Computed values

GGA-PBEsol run on Cd3Be2Se3Te2 (R3m, No. 160), at p = 4 GPa finished: V/N = 19.9 Å^3/atom
r²SCAN run on Mo3Ge (P63/mmc) finished: V/N = 15.2 Å^3/atom
GGA-PBEsol run on Pd4Ni3Sn2 (C2/m, No. 12) finished: V/N = 14.2 Å^3/atom
PET-OMat-S (machine-learned potential) run on cesium diuranate (C2/m, No. 12), +1.5% biaxial strain parallel to (001) finished: V/N = 20.9 Å^3/atom